DFT results

Crystal  Symmetry  System  Theory  Energy cost of the most favorable two-atom site exchange from a machine learning interatomic potential, in cells relaxed by that potential and not by DFT [eV]  MLIP energy of the most stable alternative ordering relative to the crystal (smallest cells, or any cell if clearly below the crystal, relaxed with the MLIP but not DFT) [meV/atom]
N2Sr2Y  P-3m1, #164  pair: Sr Y  a learned potential  0.81  162
Ca2LaN2Na5  P-3m1, #164  pair: Ca La  a learned potential  0.04  39